First-principles data

Zr2Fe7 (No. 12)
functional: PET-OMat-S (machine-learned potential)
ΔE_f: -0.17 eV/atom